First-principles data

* CsCo$_2$PdCl$_8$ (R-3): r2SCAN+U+rVV10 shifted to the HSE06 gap calculated absorption threshold measured from the band-gap energy 0.19 eV, direct absorption onset at α = 10 μm⁻¹ 1.96 eV, 589 nm absorption coefficient due to k-conserving transitions 9.4 per μm, ideal solar cell efficiency η (thickness L = 0.5 μm, direct absorption) 22.0 %
* LaGd$_3$S$_6$ (P2$_1$/m): r2SCAN m$_e$*[010] 0.48 m_e, electron effective mass in a direction tilted 11 degrees from the perpendicular to the ab plane 0.95 m_e, effective electron mass at 11° to the a direction 1.5 m_e